First-principles data

At the HSE level, Ba on the Hf site (Ba_Hf) in monoclinic hafnia (charge -1, spin 1/2, about C1 symmetry, nucleus: Hf with 7 O at 2.02 to 2.32 Å, 2.12 Å from the atom with the most spin) (remark: this charge is never the stable one; the isotropic part lacks core polarization) shows a smallest-magnitude principal value of the ¹⁷⁷Hf hyperfine tensor of -2.37 MHz, a ¹⁷⁷Hf A-tensor eigenvalue of intermediate magnitude of -6.93 MHz and a ¹⁷⁷Hf A-tensor eigenvalue of largest magnitude of -7.19 MHz.